DFT-PBEsol run on LuAgMgB6 [Amm2] finished: heat of formation = -0.14 eV atom⁻¹
PET-MAD-S 1.6 (machine-learned potential) run on Pb5SSe2Te2 [R3m] finished: heat of formation = -0.61 eV atom⁻¹
DFT-r2SCAN run on Al5Ni3 [P4/mmm] (remark: doubtful: it includes the strain energy of another functional's geometry) finished: heat of formation = -0.46 eV atom⁻¹
DFT-PBEsol run on InCu2Sb [P-6m2] (remark: doubtful: it includes the strain energy of another functional's geometry) finished: heat of formation = -0.02 eV atom⁻¹